Simulation summary

Formula & Functional & Remark & Lowest hopping diffusion barrier [eV] & Barrier for replacement of a surface-layer atom by the adatom (exchange process) [eV] \\
\hline
lone Cu adatom on an Zn-doped Cu(100) surface (1/4 of top-layer sites substituted) & RPBE & not checked against measurements; the added element's arrangement is assumed & 0.483 & 0.590 \\